Crystal & Symmetry & Case & Method & Remark & E_surf [J/m²] \\
\hline
ThCr2Si2-type BaRu2As2 & I4/mmm & (101) surface, 7.9 Å film & r²SCAN & doubtful: it includes the strain energy of another functional's geometry & 1.34 \\
Ru₂Al₃(001) & I4/mmm, No. 139 & 21.4 Å thick & MACE-MPA-0 (machine-learned potential) & - & 1.45 \\
TiW(100) & Cmmm, No. 65 & 6.3 Å thick & GGA-PBEsol & - & 3.00 \\
AuNiPdSn(112̄0) & P3m1, No. 156 & 6.0 Å thick & GGA-PBEsol & - & 1.14 \\